DFT results

SnAt₂ (space group No. 186)
functional: r2SCAN+rVV10
hole effective mass (harmonic mean over directions): 0.455 m_0

VTe₂H (space group No. 160), freestanding sheet, 3 ML
functional: r2SCAN+D3(BJ)
hole effective mass (harmonic mean over directions): 0.353 m_0

Cd₂Mg₂S₃Te (space group No. 160)
functional: r2SCAN+rVV10
hole effective mass (harmonic mean over directions): 0.476 m_0

Mg₂Ge₂PSb₂As (space group No. 5)
functional: DFT (PBEsol)
hole effective mass (harmonic mean over directions): 0.122 m_0
VRH shear modulus G: 21.32 GPa
polycrystalline Young's modulus (Hill): 55.98 GPa
maximum zone-centre phonon frequency ω_max of the modelled cell: 343.3 cm^-1
alloy formation enthalpy from the C2 parent compounds Mg₂Ge₂PAs₃ and Mg₂Ge₂PSb₃: 19.50 meV atom⁻¹
Poisson's ratio (Voigt–Reuss–Hill average): 0.313

Ag3Ga2AlS6 (space group I-4)
functional: DFT (PBEsol)
hole effective mass (harmonic mean over directions): 0.468 m_0

wolframite-type MoMgO₄
functional: DFT (r2SCAN)
remark: doubtful
hole effective mass (harmonic mean over directions): 2.949 m_0

ZnHgMg₂Se₃S (space group No. 8)
functional: DFT (PBEsol)
hole effective mass (harmonic mean over directions): 0.307 m_0
VRH shear modulus G: 17.97 GPa
polycrystalline Young's modulus (Hill): 48.59 GPa
maximum zone-centre phonon frequency ω_max of the modelled cell: 332.9 cm^-1
alloy formation enthalpy from the I4̄2m parent compounds Mg₂HgZnSe₄ and Mg₂HgZnS₄: 2.981 meV atom⁻¹
Poisson's ratio (Voigt–Reuss–Hill average): 0.352

Mo₃S₂SeTe₃ (space group No. 8)
functional: rVV10
hole effective mass (harmonic mean over directions): 1.168 m_0
VRH shear modulus G: 21.06 GPa
polycrystalline Young's modulus (Hill): 54.93 GPa
Poisson's ratio (Voigt–Reuss–Hill average): 0.304

Y3SbO6 (space group R-3)
functional: DFT (r2SCAN)
remark: doubtful
hole effective mass (harmonic mean over directions): 2.148 m_0

GaBiO₃ (space group No. 8)
functional: rSCAN
hole effective mass (harmonic mean over directions): 1.022 m_0

CsTlO2 (space group C2/m)
functional: DFT (LDA)
remark: doubtful
hole effective mass (harmonic mean over directions): 1.506 m_0

YPSe₄ (space group No. 2), freestanding sheet, 2 ML
functional: r2SCAN+D3(BJ)
remark: doubtful
hole effective mass (harmonic mean over directions): 1.758 m_0